DFT results

Task: estimate the r2SCAN+D3(BJ) result for monoclinic C4H12AuN2O6 in C2/c.
Answer: E_form -0.6 eV atom⁻¹

Q: What does MACE-MPA-0 (machine-learned potential) give for Ti7In4 in R-3m (+0.5% uniaxial strain along [0001])?
A: The elastic strain energy is 0.234 meV atom⁻¹ and the tension-positive uniaxial stress is 0.774 GPa.